First-principles data

- KNa2Sb (space group Fm-3m): LDA isotropic shear modulus μ (Hill approximation) 16.18 GPa, VRH Young's modulus 39.52 GPa, elastic tensor component C11 38.10 GPa, elastic tensor component C12 16.35 GPa, elastic tensor component C44 21.13 GPa
- Fr2Cs6Te3Se (space group Fmm2): LDA+SOC calculated lowest direct band-gap energy E_dir 1.336 eV
- WNi2Al3 (space group P4/mmm): r2SCAN out-of-plane (c-axis) ρλ product 14.49 10⁻¹⁶ Ω m²
- HgZn2Se3 (space group Cc): r2SCAN mean atomic volume 24.7 Å^3/atom
- BaGeAs2O8 (space group C2/m), (001) in-plane biaxial strain of -3%: r2SCAN+D3(BJ)-ATM softest optical mode frequency at q = 0 (negative if unstable) 82.73 cm-1, average electronic part of the relative permittivity 3.160, polarization-averaged long-wavelength refractive index 1.778
- ZrSnS2Se2 (space group Imm2): PET-OMAD-S (machine-learned potential) B_0 37 GPa
- InGa3As4 (space group Pm): r2SCAN highest Γ-point phonon frequency of the simulation cell 264.0 cm-1
- HfPt2Si2 (space group I4/mmm): HSE06 mean atomic volume 15.9 Å^3/atom